Calculated properties

## LiTaFeGe (space group F$\bar{4}$3m, No. 216)
r2SCAN+rVV10 results
formation enthalpy: -0.2 eV/atom

## Fe7Ga12Al12 (space group Pm-3)
r²SCAN results
D$_{calc}$: 5.92 g/cm3
signed distance to the hull of all other phases (positive above): 59 meV per atom
E$_{coh}$ per atom: 3.64 eV/atom

## La$_{10}$Se$_{9}$S$_{10}$ (space group P$\bar{4}$, No. 81)
r²SCAN results
D$_{calc}$: 5.55 g/cm3
signed distance to the hull of all other phases (positive above): -3 meV per atom
E$_{coh}$ per atom: 5.33 eV/atom

## Cs2RbVTe4 (space group Pnma)
r2SCAN+rVV10 results
formation enthalpy: -1.0 eV/atom

## Mn$_{3}$TaO$_{8}$ (space group Immm, No. 71)
HSE results
formation enthalpy: -2.0 eV/atom

## Ca$_{3}$Hg$_{3}$Sb$_{4}$ (space group I$\bar{4}$3d, No. 220)
r²SCAN results
cell volume per atom: 28 Å³ per atom

## Zr4Ni4GaGe2As (space group R3m)
r²SCAN results
D$_{calc}$: 7.32 g/cm3
signed distance to the hull of all other phases (positive above): 41 meV per atom
E$_{coh}$ per atom: 5.39 eV/atom

## TlBi (space group P2$_{1}$/m, No. 11), (010)-oriented surface
r²SCAN results
vacuum work function: 3.8 eV